NbAu in P4/mmm was studied in r2SCAN, where its magnitude of e²qQ/h at the Au site equals 230 MHz and its highest Au NQR frequency equals 115 MHz.

Na2BiF6 in P42/mnm was studied in r2SCAN, where its energy above hull (E_hull) equals 60 meV/atom, its E_coh equals 3.66 eV per atom, its density ρ equals 4.40 g/cc and its formation energy per atom including spin-orbit coupling equals -2.519 eV per atom.